DFT results

- tin-doped Si3Ge (P-4m2) containing 1.9×10²⁰ cm⁻³ of substitutional Sn_Ge (1.56% of that sublattice), ordered alloy, periodic dopants in charge state q = 0, undoped lattice parameters from r2SCAN, w/o SOC: LAK on r²SCAN geometries (remark: not checked against measurements) energy of the conduction valley at 0.33 of the way from Γ to Z relative to the band edge (undoped host) 0.156 eV, change on doping in the energy of the conduction valley at 0.33 of the way from Γ to Z relative to the band edge 0.001 eV